Within PET-OMat-S (machine-learned potential), ZrMn₂ Laves phase (-0.75% uniaxial strain along [11-20]) is found to have a cell volume per atom of 14 Å^3/atom.